Simulation summary

r2SCAN predicts that Ir₃Pt₂Al₅ intermetallic (space group P4/mmm) (+1% biaxial strain in the (001) plane) has a density of states within about 0.2 eV of the Fermi level of 0.247 states/eV per atom and a mean in-plane stress, positive in tension of 1.741 GPa.
r2SCAN gives the strontium niobium fluoride SrNbF₆ (space group Fm3̄m) (-3.6% uniaxial strain along [110], other dimensions held) a density of states within about 0.2 eV of the Fermi level of 1.767 states/eV per atom, an energy relative to the unstrained cell of 8.326 meV/atom and a uniaxial stress, positive in tension of -3.174 GPa.
PBEsol predicts that Fe₇Al intermetallic (space group Fm3̄m) (on the lattice of Ni7Al) (remark: doubtful) has a density of states within about 0.2 eV of the Fermi level of 1.282 states/eV per atom, a spin polarisation near the Fermi level of -4.71 % and a largest spin moment on one atom of 2.045 μB.
PBEsol+D3(BJ)+SOC gives SnSiN₂ (space group P6̄m2) a density of states within about 0.2 eV of the Fermi level of 0.518 states/eV per atom and a mean Fermi velocity of 4.205 10⁵ m/s.
PBEsol predicts that InGa₂BSb₄ (space group R3m) has a density of states within about 0.2 eV of the Fermi level of 0.090 states/eV per atom.
MS2 predicts that rock-salt HgSe (space group Fm3̄m) (started as rocksalt) has a density of states within about 0.2 eV of the Fermi level of 0.491 states/eV per atom and a mean Fermi velocity of 6.270 10⁵ m/s.
PBEsol gives CaRu₂S₅O (space group Cm) (-2% uniaxial strain along [100]) a density of states within about 0.2 eV of the Fermi level of 0.376 states/eV per atom, an energy relative to the unstrained cell of 2.017 meV/atom and a uniaxial stress, positive in tension of -1.906 GPa.
HSE06 predicts that Co₄Al₃Ga intermetallic (space group P4/mmm) (at 10 GPa) has a density of states within about 0.2 eV of the Fermi level of 0.214 states/eV per atom.
SCAN predicts that Mo₂Cu₃ intermetallic (space group P4/nmm) has a density of states within about 0.2 eV of the Fermi level of 0.610 states/eV per atom.
LDA gives Sc4CdCu2Zn (space group R-3m) (+0.75% biaxial strain in the (0001) plane) a density of states within about 0.2 eV of the Fermi level of 0.953 states/eV per atom.
r2SCAN+D3(BJ) gives HfZrTaTe6 (space group R3) a density of states within about 0.2 eV of the Fermi level of 0.485 states/eV per atom.
PBEsol predicts that Ta₂Ru₃IrCo₂ intermetallic (space group Pmm2) has a density of states within about 0.2 eV of the Fermi level of 0.971 states/eV per atom.
r2SCAN gives AgTeS₂ (space group Pmn2₁) (remark: doubtful: the average over energy may be far from the value at the Fermi level itself, and can even change the other way) a density of states within about 0.2 eV of the Fermi level of 0.178 states/eV per atom.
r2SCAN predicts that the palladium nickel sulfide PdNi₃S₄ (space group P4̄3m) has a density of states within about 0.2 eV of the Fermi level of 1.002 states/eV per atom.
r2SCAN gives Nb₅Ag intermetallic (space group Cmmm) (-0.8% uniaxial strain along [001]) a density of states within about 0.2 eV of the Fermi level of 0.915 states/eV per atom, an energy relative to the unstrained cell of 0.618 meV/atom and a uniaxial stress, positive in tension of -1.374 GPa.
WC gives CaMgZn₂Al₂ intermetallic (space group P3̄m1) a density of states within about 0.2 eV of the Fermi level of 0.387 states/eV per atom.